DFT results

## Ta3WC3(11-20) surface (space group R3m), 6.1 Å thin film
DFT-PBEsol results
density of states within about 0.2 eV of the Fermi energy: 0.676 states/eV per atom

## plutonium(III) chloride (PuCl3) (space group P6_3/m), (0001) surface, 4.2 Å thin film
LDA+U results
remark: doubtful
density of states within about 0.2 eV of the Fermi energy: 0.615 states/eV per atom
spin polarization ratio near the Fermi energy: 100 %

## Cs2NaFeH6 (space group P-3m1)
optPBE-vdW results
density of states within about 0.2 eV of the Fermi energy: 0.598 states/eV per atom
spin polarization ratio near the Fermi energy: -100 %
maximum atom-resolved spin moment: 1.085 μB

## NbGa (space group I4_1/amd)
BLYP results
density of states within about 0.2 eV of the Fermi energy: 0.294 states/eV per atom